Simulation summary

HSE06+D3 gives a sheet of AuInTe2 [Pccm] (4 layers) a computed energy gap of 1.60 eV.
HSE03 gives Pd substituting for Au in Sr4AuZn3 [Pmm2] (1 in 4) a N(E) within ~0.4 eV of E_F of 0.682 states/eV per atom.
SevenNet-l3i5 (machine-learned potential) predicts that nickel aluminate spinel has a bulk elastic modulus of 202 GPa.
HSE06 hybrid DFT gives a substitutional gallium impurity at the aluminum site (site 3 of 4) in trigonal Al9CoMoNb [P312] (on 1 of 27 sublattice sites) an energy of substitution of 0.35 eV.